Computed values

amorphous indium zinc oxide with an atomic In:Zn ratio of 5:1, O atom (bonded to 4 In at 2.09 to 2.24 Å), defect-free, quenched sample 7 | r2SCAN with semicore states (remark: such values missed their lab check; a learned potential made the glass) | ¹⁷O quadrupole coupling C_Q (eQV_zz/h): 3.24 MHz
amorphous In-Ga oxide (In:Ga = 1:2), O atom (bonded to 2 In and 2 Ga; 2.80 Å from the defect) at an O vacancy (charge +2; the missing O was bonded to 2 In and 1 Ga; nearest metals Ga at 2.0 Å, In at 2.1 Å, In at 2.5 Å, In at 3.0 Å and In at 3.2 Å) | HSE06 on r2SCAN geometries (remark: such values missed their lab check; a learned potential made the glass) | ¹⁷O quadrupole coupling C_Q (eQV_zz/h): -2.43 MHz
amorphous oxide with a metal composition of In:Ga:Zn = 1:4:1, O atom (bonded to 1 In and 2 Ga at 1.87 to 2.12 Å), defect-free, quenched sample 6 | LAK on r2SCAN geometries (remark: such values missed their lab check; a learned potential made the glass) | ¹⁷O quadrupole coupling C_Q (eQV_zz/h): 4.45 MHz
amorphous oxide with a metal composition of In:Ga:Zn = 3:1:2, O atom (bonded to 4 In; 2.55 Å from the defect) at interstitial H (charge -1; as H on metal; nearest metals Zn at 1.7 Å, In at 1.9 Å, In at 2.2 Å, In at 2.8 Å and In at 3.2 Å) | LAK on r2SCAN geometries (remark: such values missed their lab check; a learned potential made the glass; usually not the lowest form at this charge; the sign means little, as η is near 1) | ¹⁷O quadrupole coupling C_Q (eQV_zz/h): 1.12 MHz
amorphous indium zinc oxide with an atomic In:Zn ratio of 2:1, O atom (bonded to 3 In and 1 Zn at 2.07 to 2.21 Å), defect-free, quenched sample 6 | r2SCAN with semicore states (remark: such values missed their lab check; a learned potential made the glass) | ¹⁷O quadrupole coupling C_Q (eQV_zz/h): -2.65 MHz
amorphous In-Ga-Zn oxide (In:Ga:Zn = 3:2:1), O atom (neighbours Ga at 1.88 Å (which has 4 O), Ga at 1.95 Å (3 O), Zn at 2.01 Å (5 O), In at 2.32 Å (5 O); 2.52 Å from the defect) at an O vacancy (charge 0; the missing O was bonded to 2 In, 1 Ga and 1 Zn; nearest metals Zn at 1.5 Å, Ga at 1.7 Å, In at 2.2 Å, In at 2.7 Å and In at 3.2 Å) | LAK on r2SCAN geometries (remark: such values missed their lab check; a learned potential made the glass) | ¹⁷O quadrupole coupling C_Q (eQV_zz/h): -3.49 MHz | asymmetry parameter η of the electric field gradient tensor: 0.77
amorphous gallium zinc oxide with an atomic Ga:Zn ratio of 1:5, O atom (bonded to 4 Zn at 1.96 to 2.03 Å) (the highest in coupling of 3 such), defect-free, quenched sample 7 | LAK on r2SCAN geometries (remark: such values missed their lab check; a learned potential made the glass) | ¹⁷O quadrupole coupling C_Q (eQV_zz/h): -2.25 MHz
amorphous gallium zinc oxide with an atomic Ga:Zn ratio of 2:1, O atom (bonded to 2 Ga and 1 Zn; 3.44 Å from the defect) at interstitial H (charge -1; as H on metal; nearest metals Ga at 1.6 Å, Zn at 1.9 Å, Ga at 3.0 Å, Ga at 3.3 Å and Ga at 3.6 Å) | LAK on r2SCAN geometries (remark: such values missed their lab check; a learned potential made the glass; usually not the lowest form at this charge; includes a lasting rearrangement of the glass) | ¹⁷O quadrupole coupling C_Q (eQV_zz/h): 4.73 MHz
amorphous gallium zinc oxide with an atomic Ga:Zn ratio of 5:1, O atom (bonded to 3 Ga at 1.84 to 1.97 Å), defect-free, quenched sample 3 | LAK on r2SCAN geometries (remark: such values missed their lab check; a learned potential made the glass) | ¹⁷O quadrupole coupling C_Q (eQV_zz/h): 5.32 MHz
amorphous indium gallium oxide with an atomic In:Ga ratio of 1:1, O atom (bonded to 2 In and 2 Ga at 1.87 to 2.56 Å), defect-free, quenched sample 5 | LAK on r2SCAN geometries (remark: such values missed their lab check; a learned potential made the glass; the sign means little, as η is near 1) | ¹⁷O quadrupole coupling C_Q (eQV_zz/h): -2.86 MHz
amorphous indium gallium oxide with an atomic In:Ga ratio of 2:1, O atom (bonded to 3 In and 1 Ga; 3.88 Å from the defect) at an O vacancy holding two H (charge +2; as one H on metal and a hydroxyl; the missing O was bonded to 1 In and 2 Ga; nearest metals Ga at 2.0 Å, Ga at 2.1 Å, In at 2.4 Å, In at 3.0 Å and Ga at 3.7 Å) | LAK on r2SCAN geometries (remark: such values missed their lab check; a learned potential made the glass) | ¹⁷O quadrupole coupling C_Q (eQV_zz/h): -2.04 MHz
amorphous gallium zinc oxide with an atomic Ga:Zn ratio of 1:1, O atom (bonded to 2 Ga and 1 Zn; 2.75 Å from the defect) at an O vacancy with one H 2.2 Å away (charge -1; as H on metal; the missing O was bonded to 1 Ga and 3 Zn; the metals nearest to the vacant site are Zn at 1.5 Å, Zn at 1.9 Å, Zn at 2.1 Å, Ga at 2.3 Å and Ga at 3.4 Å) | LAK on r2SCAN geometries (remark: such values missed their lab check; a learned potential made the glass; the structure isn't a minimum in HSE06; metals trap two of the electrons) | ¹⁷O quadrupole coupling C_Q (eQV_zz/h): 4.77 MHz